shorted FeCAP made of (001)-oriented Pca21 Hf0.5Zr0.5O2 and (0001)-oriented, titanium-terminated TiB2 electrodes, 8 cation planes thick, ordered alloy, AlB2-type TiB2 strained to fit the film, abrupt single-domain model, polarization counted from cubic fluorite, polarized from bottom to top, with one O moved from the film's outermost layer into the electrode at the bottom interface, one per 79 Å², neutral cell; PBEsol with a finer k-mesh on r2SCAN+rVV10 geometries (remark: the same calculation in r2SCAN+rVV10 missed its lab check; includes a change in the film far from the defect); energy to remove that O from the film and insert it into the electrode: 7.19 eV
gallium(III) arsenide, F_As defect, total spin moment of 1 μB in the +1 charge state and 0 μB in the 0 charge state; DD-r2SCAN (remark: one charge is never the lowest (negative U); it has rearranged away from the named sites); mass-weighted structural difference ΔQ = (Σ m_i ΔR_i²)^½ between charge states +1 and 0: 10.38 amu^½ Å; largest single-atom relaxation between charge states +1 and 0: 0.90 Å